| compound | system | theory | remark | result |
|---|---|---|---|---|
| F-43m phase of SiGe with Al-for-Ge substitution at 6.25% of the Ge positions (doping level 1.5×10²¹ cm⁻³) | ordered alloy, periodically repeated neutral dopants, lattice constants fixed at the undoped r2SCAN values, no SOC | HSE06 on r²SCAN geometries | not checked against measurements | number of mobile holes per impurity atom 1; theoretical band gap Eg of the undoped host 1.091 eV |
| SiC (polytype 3C, space group F-43m, dopant B, Si-site dopant occupancy 6.25%, concentration 3.0×10²¹ cm⁻³) | periodic dopants in charge state q = 0, undoped lattice parameters from r2SCAN, w/o SOC | TASK on r²SCAN geometries | not checked against measurements | number of mobile holes per impurity atom 1 |
| As-doped 2H-WSe2 (P63/mmc, 6.25% of Se sites substituted, 2.0×10²¹ cm⁻³) | bulk layered structure, periodically repeated neutral impurities, r2SCAN+rVV10 lattice of the pure host, spin-orbit coupling not included | HSE06 on r²SCAN+rVV10 geometries | not checked against measurements | number of mobile holes per impurity atom 1; theoretical band gap Eg of the undoped host 1.496 eV |
| B-doped SiGe (F-43m, 7.3×10²⁰ cm⁻³, 3.12% of Si sites substituted) | ordered alloy, periodically repeated neutral dopants, lattice constants fixed at the undoped r2SCAN values, no SOC | r²SCAN | not checked against measurements | number of mobile holes per impurity atom 1 |
| InP (F-43m) with Be on 1.56% of the In sites (3.1×10²⁰ cm⁻³) | periodic array of neutral dopants, at the undoped r2SCAN+rVV10 lattice, no spin-orbit coupling | LAK on r²SCAN geometries | not checked against measurements | number of mobile holes per impurity atom 1 |
| 4H-SiC (P63mc) with Al on 6.25% of the Si sites (3.0×10²¹ cm⁻³) | periodic array of neutral dopants, site beside 4 C (hexagonal), at the undoped r2SCAN lattice, site symmetry 3m, no spin-orbit coupling | HSE06 on r²SCAN geometries | not checked against measurements; another form is close in energy, and other methods may prefer it | number of mobile holes per impurity atom 1 |
| GaN (P63mc) with Zn on 1.39% of the Ga sites (6.1×10²⁰ cm⁻³) | periodic array of neutral dopants, at the undoped r2SCAN lattice, no spin-orbit coupling | TASK on r²SCAN geometries | not checked against measurements | number of mobile holes per impurity atom 1 |
| Ge-doped InAs (F-43m, 5.6×10²⁰ cm⁻³, 3.12% of As sites substituted) | neutral dopants in a periodic supercell, lattice constants fixed at the undoped r2SCAN+rVV10 values, without SOC | TASK on r²SCAN geometries | not checked against measurements | number of mobile holes per impurity atom 1 |